DFT results

When O_i at an asymmetric Σ27 GB in bcc Mo ((1 -4 1)/(-11 -4 5), 35.4°) (site ranked 2 of 87 by stability with a machine-learned interatomic potential (1 = most stable), 0.79 solute atoms/nm²) is calculated with RPBE (remark: not checked against measurements; the solute changed the boundary's structure), the segregation energy relative to the most stable bulk Mo site (negative = bound) is -2.34 eV.